{"formula": "homogeneous gas-phase Ta((CH3)3CN)(N(CH3)2)3 + H2O reaction producing Ta((CH3)3CNH)(N(CH3)2)3(OH)", "xc": "ωB97X-D3(BJ)", "Hirshfeld charge on Ta in the product [e]": 0.75}